Computed values

crystal & space group & case & functional & remark & result \\
\hline
hafnium disilicide (HfSi2) & Cmcm & hafnium-on-silicon-site plus silicon monovacancy pair & DFT-PBEsol & not checked against measurements & binding energy of the complex (Si vacancy and Hf on Si's site, positive = bound) 0.28 eV \\
scandium monosilicide (ScSi) & Cmcm & scandium–silicon divacancy & DFT-r2SCAN & not checked against measurements; uses lower magnetic states in which it wasn't relaxed & binding energy of the complex (Si vacancy and Sc vacancy, positive = bound) 0.83 eV \\
Re on Mo's site beside a vacancy of Se in free-standing monolayer 2H-MoSe2 & - & - & DFT-HSE06 & not checked against measurements & binding energy of the complex (neutral defects, positive = bound) 0.80 eV \\
Ti_Mo with an adjacent S vacancy in freestanding single-layer 2H-MoS2 & - & - & rev-vdW-DF2 & not checked against measurements & binding energy of the complex (neutral defects, positive = bound) 0.43 eV \\
calcium disilicide (CaSi2) & R-3m & calcium-on-silicon-site plus silicon monovacancy pair & DFT-r2SCAN & not checked against measurements & binding energy of the complex (Si vacancy and Ca on Si's site, positive = bound) 2.24 eV \\
Mo3Si & Pm-3n & Mo-Si divacancy & DFT-PBEsol & not checked against measurements & binding energy of the complex (Si vacancy and Mo vacancy, positive = bound) -0.13 eV \\
Ir on Pt's site beside a vacancy of S in free-standing monolayer 1T-PtS2 & - & - & DFT-HSE06 & not checked against measurements & binding energy of the complex (neutral defects, positive = bound) 0.43 eV \\
Zn_BV_N centre in freestanding single-layer hexagonal BN & - & - & r2SCAN+rVV10 & not checked against measurements & binding energy of the complex (neutral defects, positive = bound) 6.70 eV \\
RhSi & Pnma & Rh-Si divacancy & DFT-r2SCAN & not checked against measurements & binding energy of the complex (Si vacancy and Rh vacancy, positive = bound) 0.91 eV \\
Al8Mo3 & C2/m & aluminum-on-molybdenum-site plus molybdenum monovacancy pair, beta = 101° & RPBE & not checked against measurements; uses lower magnetic states in which it wasn't relaxed & binding energy of the complex (Mo vacancy and Al on Mo's site, positive = bound) 0.27 eV \\
Sb on Sn's site beside a vacancy of S in free-standing monolayer 1T-SnS2 & - & - & rev-vdW-DF2 & not checked against measurements & binding energy of the complex (neutral defects, positive = bound) 0.61 eV \\
Co_W with an adjacent S vacancy in freestanding single-layer 2H-WS2 & - & - & rev-vdW-DF2 & not checked against measurements & binding energy of the complex (neutral defects, positive = bound) 1.86 eV \\
Al3Y & P63/mmc & Al-Y divacancy & DFT-PBEsol & not checked against measurements & binding energy of the complex (Al vacancy and Y vacancy, positive = bound) 0.09 eV \\
Al3Hf & I4/mmm & aluminum–hafnium divacancy, D0₂₂ phase & DFT-PBEsol & not checked against measurements & binding energy of the complex (Al vacancy and Hf vacancy, positive = bound) 0.35 eV \\
Al2Sc & Fd-3m & aluminum–scandium divacancy & DFT-r2SCAN & not checked against measurements & binding energy of the complex (Al vacancy and Sc vacancy, positive = bound) 0.23 eV \\
Cl on Se's site beside Cl on Se's site in the same plane in free-standing monolayer 2H-WSe2 & - & - & r2SCAN+rVV10 & not checked against measurements & binding energy of the complex (neutral defects, positive = bound) 0.40 eV \\